DFT results

gas-phase reaction SeH(OEt) → SeH(OH) + C2H4 by ωB97M-V//PBE0-D3(BJ) (remark: not checked against measurements) -> single-step barrier height in enthalpy at 298 K 247.6 kJ mol⁻¹, Gibbs free energy of activation at 298 K and 1 bar (one step) 247 kJ mol⁻¹, Gibbs free energy of activation at 500 K and 1 bar (one step) 246 kJ mol⁻¹, Gibbs free energy of activation at 700 K and 1 bar (one step) 244 kJ mol⁻¹
gas-phase abstraction Pt(MeCp)(CH3)3 + NH2 → Pt(MeCp)(CH2)(CH3)2 + NH3 by PW6B95-D3(BJ)//ωB97X-D3(BJ) (remark: the same calculation in ωB97M-V missed its lab check on activation energies) -> enthalpy of activation at 298 K (doublet pathway, from separated reactants) 10.9 kJ mol⁻¹
gas-phase reaction SiPh(OMe)3 + NH3 → Si(NH2)(OMe)3 + C6H6 by r2SCAN-D4//PBE0-D3(BJ) (remark: not checked against measurements; the barrier from the reactants' complex may be much higher) -> one-step activation enthalpy at 298 K relative to the separated reactants 167.8 kJ mol⁻¹
gas-phase reaction InMe2(nPr) → InHMe2 + propene by ωB97M-V//PBE0-D3(BJ) (remark: not checked against measurements) -> single-step barrier height in enthalpy at 298 K 142.2 kJ mol⁻¹, Gibbs free energy of activation at 298 K and 1 bar (one step) 148 kJ mol⁻¹, Gibbs free energy of activation at 500 K and 1 bar (one step) 151 kJ mol⁻¹, Gibbs free energy of activation at 700 K and 1 bar (one step) 152 kJ mol⁻¹
gas-phase reaction AlH2Br → AlH + HBr by rev-vdW-DF2//PBE0-D3(BJ) (remark: the same calculation in ωB97M-V missed its lab check on main-group barriers; the saddle lies below the separated products) -> activation enthalpy of an individual reaction step at 298 K 234.9 kJ mol⁻¹
gas-phase reaction Ti(C5Me5)(OMe)3 + HF → TiF(OMe)3 + C5Me5H by ωB97M(2)//PBE0-D3(BJ) (remark: not checked against measurements; the barrier from the reactants' complex may be much higher) -> one-step activation enthalpy at 298 K relative to the separated reactants 83.5 kJ mol⁻¹
gas-phase reaction AlMe3 + HF → AlMe2F + CH4 by ωB97M(2)//PBE0-D3(BJ) (remark: not checked against measurements; the reactants first form a complex; the barrier from the reactants' complex may be much higher) -> one-step activation enthalpy at 298 K relative to the separated reactants -22.8 kJ mol⁻¹
gas-phase reaction Ru(chd)(CO)2 + Si(OH)2(OSiH3)2 → RuH(OSi(OH)(OSiH3)2)(chd)(CO)2, second reactant: a molecular model of a geminal silanol; surface modeled: silica; chd: 1,3-cyclohexadiene by PBE0-D3(BJ)//ωB97X-D3(BJ) (remark: not checked against measurements) -> Δ‡H at 298 K (singlet PES, referenced to separated reactants) 66.1 kJ mol⁻¹
gas-phase reaction Sn(OiPr)4 → SnH(OiPr)3 + Me2CO by PBE0-D3(BJ) (remark: not checked against measurements) -> single-step barrier height in enthalpy at 298 K 174.5 kJ mol⁻¹, Δ‡S (one step, 298 K, 1 bar) 18 J/(mol K)
gas-phase reaction Al(CH3CH(CH2)CH3)Cl2 → Al(CH3)Cl2 + CH3CHCH2 by ωB97M(2)//PBE0-D3(BJ) (remark: the same calculation in ωB97M-V missed its lab check on main-group barriers) -> activation enthalpy of an individual reaction step at 298 K 154.5 kJ mol⁻¹
gas-phase reaction TiBr4 + H2O → TiBr3(OH) + HBr by ωB97M(2)//PBE0-D3(BJ) (remark: not checked against measurements; the barrier from the reactants' complex may be much higher) -> one-step activation enthalpy at 298 K relative to the separated reactants 55.7 kJ mol⁻¹
gas-phase reaction SeHBr → Se + HBr by PBE0-D3(BJ) (remark: not checked against measurements; the products need a change of spin) -> single-step barrier height in enthalpy at 298 K 201.2 kJ mol⁻¹, Δ‡S (one step, 298 K, 1 bar) 6 J/(mol K)
gas-phase ligand-exchange reaction SiH₂Cl₂ + AlCl₃ → SiHCl₃ + AlHCl₂ by ωB97M-V//ωB97X-D3(BJ) (remark: not checked against measurements) -> Δ‡H at 298 K (singlet PES, referenced to separated reactants) 63.7 kJ mol⁻¹
gas-phase reaction Hf(MeCp)2Me(OMe) + HF → Hf(MeCp)MeF(OMe) + MeCpH by ωB97M-V//PBE0-D3(BJ) (remark: not checked against measurements; the barrier from the reactants' complex may be much higher) -> one-step activation enthalpy at 298 K relative to the separated reactants 48.6 kJ mol⁻¹, single-step activation free energy from separated reactants at 298 K and 1 bar 90 kJ mol⁻¹, single-step activation free energy from separated reactants at 500 K and 1 bar 120 kJ mol⁻¹, single-step activation free energy from separated reactants at 700 K and 1 bar 151 kJ mol⁻¹
gas-phase reaction Si(nPr)(OMe)3 + H2O → Si(OH)(OMe)3 + C3H8 by ωB97M(2)//PBE0-D3(BJ) (remark: not checked against measurements; the barrier from the reactants' complex may be much higher) -> one-step activation enthalpy at 298 K relative to the separated reactants 169.4 kJ mol⁻¹
gas-phase reaction GaH2(NHMe) → GaH + MeNH2 by CCSD(T)//PBE0-D3(BJ) (remark: not checked against measurements) -> single-step barrier height in enthalpy at 298 K 251.6 kJ mol⁻¹